HSE06 on r²SCAN geometries run on amorphous mixed oxide of indium, gallium and zinc in the atomic proportions 1:1:2, O atom (bonded to 1 In and 2 Zn; 2.71 Å from the defect) at an O vacancy (charge +2; the missing O was bonded to 1 Ga and 3 Zn; nearest metals Zn at 1.7 Å, Zn at 2.4 Å, Ga at 2.4 Å, Zn at 3.0 Å and Ga at 3.3 Å) (remark: such values missed their lab check; a learned potential made the glass; includes a lasting rearrangement of the glass) finished: ¹⁷O quadrupolar coupling constant C_Q = 3.96 MHz
DFT-r2SCAN run on alpha-quartz O2Si (P3_221), defect pair of an interstitial K atom and Si-site Ga, global-minimum configuration found for each charge state (remark: the supercell may bias an open shell's anisotropy; depends on the cell's size; not checked against measurements) finished: gradient of formation energy against tensile biaxial strain, (001) plane, charge +1, p-type limit (EF at VBM) = -208 meV/%, lowest slope of formation energy vs. tensile strain among defect orientations, uniaxial stress along [100], charge +1, Fermi level at the valence band maximum = -125 meV/%, max. dE_f/dε over orientations (uniaxial stress ∥ [100], tensile ε > 0, q = +1, EF = E_VBM) = -22 meV/%
DFT-r2SCAN run on amorphous In-Ga-O with In:Ga = 3:1, In atom (bonded to 5 O; 2.65 Å from the defect) at an O vacancy holding one H (charge +1; as H on metal; the missing O was bonded to 3 In and 1 Ga; nearest metals In at 2.0 Å, In at 2.1 Å, Ga at 2.1 Å, In at 2.7 Å and Ga at 3.7 Å) (remark: not checked against measurements; a learned potential made the glass; without the cell's charged background, about 0.2 eV higher per unit of positive charge; with the core hole its sign may differ) finished: In 1s BE shift (initial state only) vs. mean In BE of the defect-free film = 0.52 eV, initial-state indium 1s core-electron binding energy minus that of the same atom without the defect = 0.28 eV
optB88-vdW//rev-vdW-DF2 run on the reaction SiH3Cl* → SiH2Cl* + H* on Si-terminated MnP-type RhSi(011) (axes b < a < c) precovered with 15.2 F per nm², 1.58 nm² cell (remark: the same calculation in rev-vdW-DF2 missed its lab check on clean surfaces' barriers; the surface itself rearranges; the layer rearranges into a lower form than its reference; an adsorbed state may be short-lived; the layer has a lower arrangement that the search missed; counts from the reactant's rearranged layer; the top may be too high, as its layer is in a higher form than the reactant's; may include a further rebuilding of the surface; the layer is metastable; a lower path, on which other bonds change too, may exist; only an estimate, as no saddle converged; a reactant or product has no intact minimum) finished: activation energy from the adsorbed reactant = 2.11 eV
DFT-r2SCAN run on amorphous Ga-Zn oxide (Ga:Zn = 5:1), O atom (bonded to 3 Ga; 3.02 Å from the defect) at an O vacancy with one H 2.9 Å away (charge -1; as H on metal; the missing O was bonded to 3 Ga; the metals nearest to the vacant site are Ga at 1.6 Å, Ga at 1.6 Å, Ga at 2.1 Å, Ga at 3.4 Å and Ga at 3.4 Å) (remark: not checked against measurements; a learned potential made the glass; metals trap two of the electrons; without the cell's charged background, about 0.2 eV higher per unit of positive charge; with the core hole its sign may differ) finished: O 1s BE shift (initial state only) vs. mean O BE of the defect-free film = -0.10 eV, initial-state oxygen 1s core-electron binding energy minus that of the same atom without the defect = -0.47 eV
rev-vdW-DF2 run on hydroxylated α-Al2O3(0001) (15.3 bridging OH/nm²), band of the Hf-Cl stretch of Cl bonded to Hf (one mode per cell) at the reacting site before the step O-H* + (O)2HfCl2* → (O)3HfCl* + HCl (earlier: HfCl4 binds at O-H and loses Cl as HCl, then the grafted group loses Cl as HCl to another O-H), 1.4 nm² surface cell finished: average interatomic distance in the bonds that stretch = 2.415 Å
DD-PBE0 on HSE06 geometries run on monoclinic HfO2, defect pair of Hf-site Lu and Hf-site In, charge -1, spin 1/2, about C1 symmetry, nucleus: In with 7 O at 2.11 to 2.38 Å, part of the defect, 2.28 Å from the atom with the most spin (remark: this charge is never the stable one) finished: CQ(¹¹⁵In) = 106 MHz, Voronoi spin population of the atom = -0.004 electrons
r²SCAN+rVV10 run on OH on clean monoclinic ZrO2(001), molecularly adsorbed at 0.93 per nm² (remark: the surface is metastable, as it has a lower form; a bond of the surface opens) finished: deformation energy of the substrate = 2.20 eV, adsorbate deformation energy = 0.01 eV, adsorbate-surface interaction energy relative to the deformed fragments = -4.74 eV, nonlocal dispersion contribution to the adsorption energy = -0.14 eV, ΔZPE_ads = 0.13 eV, top harmonic vibrational wavenumber of the adsorbate = 3734 1/cm
LAK ΔSCF on r²SCAN geometries run on a-InGaZnO4 model prepared by cooling at 3 K/ps, O atom (neighbours Ga at 1.86 Å (which has 4 O), Ga at 1.98 Å (6 O), In at 2.19 Å (6 O); 2.5 Å from the defect) at interstitial H (charge -1; as H on metal; nearest metals In at 1.8 Å, Zn at 2.5 Å, Ga at 2.9 Å, In at 3.1 Å and Ga at 3.1 Å) (remark: not checked against measurements; a learned potential made the glass; usually not the lowest form at this charge; includes a lasting rearrangement of the glass; without the cell's charged background, about 0.2 eV higher per unit of positive charge) finished: O 1s core-level shift (CLS) from the mean O binding energy in the pristine film = -0.44 eV
optB86b-vdW on r²SCAN geometries run on Cu (Fm-3m), Rh diffusion by exchange with a vacancy, substituting for Cu, as a complex with a vacant Cu site (remark: not checked against measurements) finished: 3D migration barrier = 1.17 eV, maximum saddle-point energy of the dopant-moving jumps, with the lowest dopant–vacancy pair as zero = 1.17 eV, vacancy–solute binding energy, positive for attraction = -0.01 eV
r²SCAN molecular dynamics run on (111) face of silicon with every top atom singly terminated by hydrogen and a subsequent HF loading of 0.9 nm⁻², recoil ejection of H from the surface, H bonded to 1 surface Si atom and 0.69 Å lower than the highest atom, initial velocity along the outward normal, 1.15 nm² supercell, T = 0 K (remark: not checked against measurements) finished: estimated residual outward kinetic energy of H after escape, for a recoil energy of 3.647 eV = 0.10 eV, estimated residual outward kinetic energy of H after escape, for a recoil energy of 5.148 eV = 1.63 eV
ωB97M-V/SMD//B3LYP-D4 with no outer waters run on [Ba(C3H3O4)(H2O)8]⁺ dissolved in water, capped square antiprismatic, singlet, ligand bound by 1 carboxyl O, protonated at carboxyl O; ligand, in any protonation state: malonate finished: highest occupied MO energy = -10.139 eV, lowest unoccupied molecular orbital (LUMO) energy (state may be diffuse) = 0.279 eV, implicit-solvent free energy of solvation = -395.6 kJ/mol, dipole moment about the center of mass = 20.59 D
DD-r²SCAN run on ordered Hf0.5Zr0.5O2 (Pc), defect pair of an O monovacancy and Hf-site Mg, O position, neighbour shell 2 Hf + 1 Zr averaging 2.11 Å, spin moment 0 μB at q = 0, 1 μB at q = -1 (remark: the host also self-traps holes; such values missed their lab check) finished: vertical emission energy for recombination of a valence band hole with the defect in charge state -1 = 3.59 eV, vertical absorption energy for exciting a valence band electron to the defect at charge 0 = 5.89 eV
optB88-vdW//rev-vdW-DF2 run on reaction MoF6(g) + 3/2 H2(g) + NH3(g) → MoN(s) + 6 HF(g) (remark: this method missed its lab check, putting depositions too far uphill) finished: reaction energy without zero-point or thermal corrections = 1.50 eV, ΔrG at 200 °C, pi = 1 bar for every gas = -0.13 eV, ΔrG at 300 °C, pi = 1 bar for every gas = -0.48 eV, ΔrG at 400 °C, pi = 1 bar for every gas = -0.83 eV
DD-RSH-CAM run on Al2SbAs (P-4m2), Bi on Al's site, an ordered alloy finished: no-phonon line energy for electron trapping by the defect in charge state +1 = 0.79 eV, relaxation energy for electron capture in charge state +1 = 0.14 eV, average phonon energy for electron capture in charge state +1 = 30 meV, Huang–Rhys factor S (lower bound, electron capture, q = +1) = 4.8, classical activation energy for non-radiative electron capture by a centre of charge +1 = 0.74 eV, vertical emission energy for radiative electron capture by the +1 state = 0.65 eV
r²SCAN on r²SCAN+rVV10 geometries run on slab model of the tetragonal ZrO2 (101) surface (P42/nmc, free-standing, 6 cation layers), indexed on a 3.6 × 3.6 × 5.2 Å cell, with 2 H2O taken up on each face, doped with 1 Ge for Zr per 45 Å² cell, dopants in the outermost cation layer (remark: not checked against measurements; sensitive to the arrangement of H) finished: Δ(E_vac,near − E_vac,far) on doping (faces near to and far from the dopants) = 0.34 eV